formula, space group, expt., functional, result
KC4N3, #167, -, "r2SCAN, quasi-harmonic to first order", mean linear thermal expansion at 300 K by r2SCAN 62.4 10⁻⁶/K; mean Grüneisen parameter at 300 K by r2SCAN 0.94
CaLaAu2Ge2, #164, -, "r2SCAN, quasi-harmonic to first order", mean linear thermal expansion at 300 K by r2SCAN 11.6 10⁻⁶/K; mean linear thermal expansion from 300 to 1000 K by r2SCAN 11.7 10⁻⁶/K; mean Grüneisen parameter at 300 K by r2SCAN 1.26
ceria (CeO2), #225, "linear thermal expansion coefficient 12.6 10⁻⁶/K (fluorite, powder, high-temperature XRD)", "r2SCAN, quasi-harmonic to first order", mean linear thermal expansion at 300 K by r2SCAN 10.6 10⁻⁶/K; mean linear thermal expansion from 300 to 1000 K by r2SCAN 11.8 10⁻⁶/K; mean Grüneisen parameter at 300 K by r2SCAN 2.34; thermal pressure coefficient at 300 K by r2SCAN 5.97 MPa/K
La3Au4Si4, #71, -, "r2SCAN, quasi-harmonic to first order", mean linear thermal expansion at 300 K by r2SCAN 12.1 10⁻⁶/K; mean linear thermal expansion from 300 to 1000 K by r2SCAN 12.6 10⁻⁶/K; mean Grüneisen parameter at 300 K by r2SCAN 2.02; thermal pressure coefficient at 300 K by r2SCAN 3.67 MPa/K
Sc2CuHg, #225, -, "r2SCAN, quasi-harmonic to first order", mean linear thermal expansion at 300 K by r2SCAN 13.6 10⁻⁶/K; mean linear thermal expansion from 300 to 1000 K by r2SCAN 14.0 10⁻⁶/K; mean Grüneisen parameter at 300 K by r2SCAN 1.76
ScBC, #194, -, "r2SCAN, quasi-harmonic to first order", mean linear thermal expansion at 300 K by r2SCAN 5.9 10⁻⁶/K; mean linear thermal expansion from 300 to 1000 K by r2SCAN 8.1 10⁻⁶/K; mean Grüneisen parameter at 300 K by r2SCAN 1.38; thermal expansion along a at 300 K by r2SCAN 4.5 10⁻⁶/K; thermal expansion along b at 300 K by r2SCAN 4.5 10⁻⁶/K; thermal expansion along c at 300 K by r2SCAN 8.7 10⁻⁶/K
PbFCl-type LaSeF, #129, -, "r2SCAN, quasi-harmonic to first order", mean linear thermal expansion at 300 K by r2SCAN 14.3 10⁻⁶/K; mean linear thermal expansion from 300 to 1000 K by r2SCAN 14.9 10⁻⁶/K; mean Grüneisen parameter at 300 K by r2SCAN 1.96; thermal expansion along a at 300 K by r2SCAN 14.7 10⁻⁶/K; thermal expansion along b at 300 K by r2SCAN 14.7 10⁻⁶/K; thermal expansion along c at 300 K by r2SCAN 13.5 10⁻⁶/K
TbRhBi, #186, -, "r2SCAN, quasi-harmonic to first order", mean linear thermal expansion at 300 K by r2SCAN 13.4 10⁻⁶/K; mean linear thermal expansion from 300 to 1000 K by r2SCAN 13.8 10⁻⁶/K; mean Grüneisen parameter at 300 K by r2SCAN 2.00; thermal pressure coefficient at 300 K by r2SCAN 3.58 MPa/K